Formula, Space group, Case, Method, Result
silicon(IV) sulfide, Pna21, -, r²SCAN+rVV10, calculated bandgap energy 3.44 eV
BiPt2Te3, P-3m1, -, r²SCAN, rigidity modulus 26 GPa; elastic modulus (E) 68 GPa
Ti2RuIr2Ge2, R3m, -, r²SCAN, theoretical density 11.22 g cm⁻³; energy above the convex hull of competing phases -63 meV per atom; cohesion energy 6.21 eV atom⁻¹
Sr2LaSb3O11, Pn-3, -, HSE, calculated minimum vertical gap between the valence and conduction bands 0.86 eV
CaCuO2, P4/mmm, -, r²SCAN+U, rigidity modulus 74 GPa; elastic modulus (E) 189 GPa
ScFeSi, Pnma, no spin, r²SCAN, theoretical density 4.93 g cm⁻³; cohesion energy 4.97 eV atom⁻¹; electronic density of states at the Fermi level N(E_F) 1.126 per eV per atom
(N2O)(CF4)2(PF5)5, R3m, -, r²SCAN+rVV10, bulk modulus K 11 GPa
Cu2ZrSiS5, C2, -, HSE, calculated bandgap energy 1.66 eV
(001)-oriented Ir4SnSb3 surface, Pmmn, -, r²SCAN, work function Φ 4.85 eV
(021)-oriented WNiPd surface, Pmmn, nonmagnetic calculation, r²SCAN, surface formation energy 2.51 J/m²
(101)-oriented Cu4ZnGa2GeS8 surface, P-42m, -, r²SCAN+rVV10, surface formation energy 0.93 J/m²
La2RuPdGe2, P-4m2, -, r²SCAN, enthalpy of formation -0.77 eV atom⁻¹